Simulation summary

Within transition-state theory on optB88-vdW//r2SCAN+rVV10, the reaction MoOCl4 → MoOCl3* + Cl* on aminated m-HfO$_2$(001) slab carrying bridge-bonded NH$_2$ (3.8 nm⁻²) and bridge-bonded OH (3.8 nm⁻²) (A = 1.06 nm², P = 10 Pa) (remark: r2SCAN+rVV10 missed its lab check on sticking probabilities; the product can fall back, so it assumes a further step that takes 1 s; the saddle may be that of another motion; the slab has a lower form) is found to have a lg(r$_{net}$ / s⁻¹) per site, competing pathways excluded, T = 150 °C of 2.4, a lg(r$_{net}$ / s⁻¹) per site, competing pathways excluded, T = 250 °C of -0.7, a lg(r$_{net}$ / s⁻¹) per site, competing pathways excluded, T = 350 °C of -2.9 and a lg(r$_{net}$ / s⁻¹) per site, competing pathways excluded, T = 450 °C of -4.4. The reaction Ru(EtCp)2 → Ru(EtCp)* + EtCp* (Ru(EtCp)2 = bis(ethylcyclopentadienyl)ruthenium) at a full inhibitor layer of butyltrihydroxysilane (bound by Si(nBu)(OH)3 → SiC4H11O3* + ½ H2; 5.4 per nm²) on bare copper(111) (A = 1.48 nm², P = 10 Pa) was studied in transition-state theory on rev-vdW-DF2//r2SCAN+rVV10 (remark: not checked against measurements; a surface atom is drawn up, over an unknown barrier; from a constrained structure, not a true saddle; the final products' energy is unknown; the reference layer relaxed to a lower form; with estimated vibrations), where its lg(r$_{net}$ / s⁻¹) per site, competing pathways excluded, T = 150 °C equals -49.5, its lg(r$_{net}$ / s⁻¹) per site, competing pathways excluded, T = 250 °C equals -40.1 and its lg(r$_{net}$ / s⁻¹) per site, competing pathways excluded, T = 350 °C equals -33.7. The reaction [C3H4F3S]* + Ru(EtCp)2 → EtCp* + [C3H4F3S]Ru(EtCp) (Ru(EtCp)2 = bis(ethylcyclopentadienyl)ruthenium) at a full inhibitor layer of CF3C2H4SH (bound by CF3C2H4SH → C3H4SF3* + ½ H2; 5.7 per nm²) on bare ruthenium(0001) (A = 1.57 nm², P = 10 Pa) was studied in transition-state theory on r2SCAN+rVV10 (remark: not checked against measurements; an inhibitor lifts off the surface, over an unknown barrier; from a constrained structure, not a true saddle; includes a rearrangement of the surface; its electronic state is in doubt; the top may be a constrained point on the way into the layer; with estimated vibrations), where its log10 of the forward prefactor in s⁻¹ at 250 °C, with the adsorbed state as the initial state equals 12.8 and its decadic logarithm of the rate coefficient in s⁻¹ for reaction out of the adsorbed state at 250 °C equals -53.2. The reaction [C8H18O3P]* + Mo(CO)6 → [C8H18O3P]Mo(CO)5* + CO at a full inhibitor layer of octylphosphonic acid (bound by OctPO3H2 + OH* → PC8H18O3* + H2O; 4.1 per nm²), less one molecule per cell, on a-SiO$_2$ with a surface OH coverage of 4.1 per nm² (A = 1.45 nm², P = 10 Pa) was studied in transition-state theory on rev-vdW-DF2//r2SCAN+rVV10 (remark: not checked against measurements; an unconfirmed saddle; one patch of a glass that a learned potential made; the reference layer relaxed to a lower form; the slab has a lower form; with estimated vibrations), where its Arrhenius activation energy at 250 °C, relative to the adsorbed state equals 2.01 eV, its decadic logarithm of the rate coefficient in s⁻¹ for reaction out of the adsorbed state at 250 °C equals -7.2, its base-10 logarithm of the reverse rate coefficient in s⁻¹ at 250 °C equals 9.3 and its log10 of the reactive uptake coefficient at 250 °C equals -20.6. Within transition-state theory on r2SCAN+rVV10, the reaction CCTBA → Co2(CO)5(C6H10)* + CO* (CCTBA = dicobalt hexacarbonyl tert-butylacetylene) at a full inhibitor layer of aniline (bound by aniline → C6H6N* + ½ H2; 4.5 per nm²), less one molecule per cell, on bare TiN(100) (1.78 nm² cell, gas at 10 Pa) (remark: not checked against measurements; the product can fall back, so it assumes a further step that takes 1 s; with estimated vibrations) is found to have a lg(r$_{net}$ / s⁻¹) per site, competing pathways excluded, T = 150 °C of -21.1, a lg(r$_{net}$ / s⁻¹) per site, competing pathways excluded, T = 250 °C of -20.0 and a lg(r$_{net}$ / s⁻¹) per site, competing pathways excluded, T = 350 °C of -19.2. The reaction C8H20NSi* → CH2* + C7H18NSi* at a full inhibitor layer of butyl(dimethylamino)dimethylsilane (bound by SiMe2(nBu)(NMe2) → SiC8H20N* + ½ H2; 2.0 per nm²) on bare W(110) (1.48 nm² cell) was studied in transition-state theory on rev-vdW-DF2//r2SCAN+rVV10 (remark: r2SCAN+rVV10 missed its lab check on layers' densities and losses; faster ways of decomposing weren't searched; the product can fall back, so it assumes a further step that takes 1 s; the products may lie far above their lowest places; with estimated vibrations), where its lg(r$_{net}$ / s⁻¹) per site, competing pathways excluded, T = 150 °C equals 9.7, its lg(r$_{net}$ / s⁻¹) per site, competing pathways excluded, T = 250 °C equals 7.7, its lg(r$_{net}$ / s⁻¹) per site, competing pathways excluded, T = 350 °C equals 6.3 and its lg(r$_{net}$ / s⁻¹) per site, competing pathways excluded, T = 450 °C equals 5.4. Within r2SCAN+rVV10, MoCl5 adsorbed on a full inhibitor layer of CF3COOH (bound by CF3COOH + OH* → C2O2F3* + H2O; 3.6 per nm²), less one molecule per cell, on a-Al$_2$O$_3$ with a surface OH coverage of 7.2 per nm² (1.11 nm² periodic slab model) (remark: not checked against measurements; one patch of a glass that a learned potential made; the slab has a lower form) is found to have a molecular ΔE$_{ads}$ (negative for binding) of -1.27 eV. Within rev-vdW-DF2//r2SCAN+rVV10, the reaction Hf(MeCp)2Me(OMe) → HfC13H17O(Cl)* + CH3* (in which the surface's Si-Cl bond parts, with what it took from the surface in brackets; Hf(MeCp)2Me(OMe) = methoxo(methyl)bis(methylcyclopentadienyl)hafnium) on 2×1-reconstructed Si(100) with both atoms of each dimer terminated by one Cl apiece (1.18 nm² periodic slab model) (remark: r2SCAN+rVV10 missed its lab check on barriers) is found to have an energy barrier with respect to the adsorbed state of 1.66 eV and a transition-state energy relative to the separated reactants of 1.09 eV. Within transition-state theory on rev-vdW-DF2//r2SCAN+rVV10, the reaction CoCp(CO)2 → Co(C5H5)(CO)* + CO* (CoCp(CO)2 = dicarbonyl(cyclopentadienyl)cobalt) at a full inhibitor layer of acetylacetone (enol) (bound by Hacac → C5H7O2* + ½ H2; 2.7 per nm²), less one molecule per cell, on bare cobalt(0001) (A = 1.47 nm², P = 10 Pa) (remark: not checked against measurements; a structure isn't fully relaxed; from a constrained structure, not a true saddle; the product can fall back, so it assumes a further step that takes 1 s; with estimated vibrations) is found to have a lg(r$_{net}$ / s⁻¹) per site, competing pathways excluded, T = 150 °C of -3.4, a lg(r$_{net}$ / s⁻¹) per site, competing pathways excluded, T = 250 °C of -2.7 and a lg(r$_{net}$ / s⁻¹) per site, competing pathways excluded, T = 350 °C of -2.2. Within rev-vdW-DF2//r2SCAN+rVV10, the reaction N-H* + Hf(NMe2)4 → N-Hf(NMe2)3* + HNMe2 (Hf(NMe2)4 = tetrakis(dimethylamido)hafnium) at a full inhibitor layer of 1,2-ethanedithiol (bound by ethanedithiol + NH2* → C2H5S2* + NH3; 3.4 per nm²), less one molecule per cell, on amorphous Si$_3$N$_4$ with 4.3×10¹⁴ cm⁻² NH$_2$ and 4.3×10¹⁴ cm⁻² NH (1.16 nm² periodic slab model) (remark: not checked against measurements; its edge-sharing tetrahedra may be unusually reactive; one patch of a glass that a learned potential made; the reference layer relaxed to a lower form; the slab has a lower form) is found to have a transition-state energy relative to the separated reactants of 1.32 eV, an energy barrier with respect to the adsorbed state of 2.12 eV, an increase in TS energy caused by the inhibitor, relative to the uninhibited surface, each at its best site of 1.95 eV, an energy change of reaction from isolated reactants to adsorbed products of 0.06 eV and an overall reaction energy, separated reactants to separated products of 0.29 eV. Within transition-state theory on optB88-vdW//r2SCAN+rVV10, the reaction C8H20NSi* → CH2* + C7H18NSi* at a full inhibitor layer of butyl(dimethylamino)dimethylsilane (bound by SiMe2(nBu)(NMe2) → SiC8H20N* + ½ H2; 2.0 per nm²) on bare molybdenum(110) (1.54 nm² periodic slab model) (remark: r2SCAN+rVV10 missed its lab check on layers' densities and losses; an unconfirmed saddle; the products may lie far above their lowest places; with estimated vibrations) is found to have a base-10 logarithm of the reverse rate coefficient in s⁻¹ at 250 °C of 8.4.